With r²SCAN, we obtain for the (100) facet of LaRuGe (#129) (film thickness 12.9 Å) a work function of 3.13 eV.
With r²SCAN, we obtain for a neutral sulfur vacancy (V<sub>S</sub>) (site 3 of 6) in a sheet of Hf<sub>2</sub>S<sub>3</sub>Se (36-atom cell, μ<sub>i</sub> = μ<sub>i</sub>(pure element)) (remark: doubtful) a defect formation energy of 4.15 eV.
Calculations on tin-site molybdenum (Mo<sub>Sn</sub>) in IrSn (#164) (1-in-18 replacement) with PET-OMat-S (machine-learned potential) yield a substitution energy of 1.24 eV.
Calculations on D022 niobium trialuminide (#139) with HSE yield a density of states within about 0.4 eV of the Fermi level of 0.130 states/eV per atom.
With HSE, we obtain for mercury-site aluminum (Al<sub>Hg</sub>) in AgHg<sub>2</sub>TlS<sub>4</sub> (#121) (1-in-8 replacement) a computed widest gap near the Fermi level of 0.487 eV and a computed gap between filled and empty levels of 0.000 eV.
With HSE, we obtain for a neutral germanium vacancy (V<sub>Ge</sub>) (3-fold site) in Y<sub>3</sub>Pt<sub>4</sub>Ge<sub>4</sub> (#12) (supercell of 33 atoms) a density of states within about 0.4 eV of the Fermi level of 0.276 states/eV per atom.
Calculations on Na<sub>3</sub>LiO<sub>4</sub> (#8) with r²SCAN yield a mean distance from Li to its 5 nearest neighbours of 2.211 Å and a mean distance from Na to its 5 nearest neighbours of 2.285 Å.
Calculations on iodine-site bromine (Br<sub>I</sub>) (5-fold site) in Cs<sub>3</sub>LaI<sub>6</sub> (#84) (1-in-24 replacement) with LDA yield a computed widest gap near the Fermi level of 3.266 eV and a computed gap between filled and empty levels of 3.266 eV.
With PET-MAD-S 1.6 (machine-learned potential), we obtain for MgZn<sub>3</sub>Se<sub>3</sub>Te (#160) a bulk modulus of 53 GPa.
Calculations on Ge substituting for Cu in delafossite ScCuO2 (R-3m) (1 in 7) with SevenNet-0+D3(BJ) (machine-learned potential) yield a substitution energy of -0.13 eV.
Calculations on ScNbFeSi2 (C2/m) with r²SCAN yield a density of states within about 0.4 eV of the Fermi level of 0.707 states/eV per atom.
Calculations on zirconium-site antimony (Sb<sub>Zr</sub>) (next to 6 S) in Zr<sub>3</sub>S<sub>3</sub>Se<sub>2</sub>Te (#156) (1-in-12 replacement) with r2SCAN+D3(BJ) yield a density of states within about 0.4 eV of the Fermi level of 0.122 states/eV per atom.
Calculations on a neutral arsenic vacancy (V<sub>As</sub>) (site 2 of 4) in Ga<sub>7</sub>P<sub>3</sub>As<sub>4</sub> (#160) (supercell of 42 atoms) with r²SCAN yield a mean outward shift of the defect site's first shell of neighbours of -0.280 Å and a largest shift of a host atom of 0.619 Å.
With GGA-PBEsol, we obtain for a (100)-oriented film of Sc<sub>4</sub>SiPS<sub>2</sub> (film thickness ~10 Å) (remark: doubtful) a density of states within about 0.2 eV of the Fermi level of 0.286 states/eV per atom.
Calculations on a neutral native yttrium interstitial (Y<sub>i</sub>) in Y<sub>6</sub>Au<sub>5</sub>Sn (#65) (supercell of 36 atoms) with HSE yield a density of states within about 0.4 eV of the Fermi level of 0.508 states/eV per atom.
Calculations on a neutral bismuth-on-antimony antisite defect (Bi<sub>Sb</sub>) (next to 3 Se and 3 Te) in Bi<sub>4</sub>Sb<sub>2</sub>Se<sub>3</sub>Te<sub>6</sub> (#156) (60-atom cell, μ<sub>i</sub> = μ<sub>i</sub>(pure element)) with vdW-DF-cx (remark: doubtful: it includes the strain energy of another functional's geometry) yield a defect formation energy of -0.31 eV.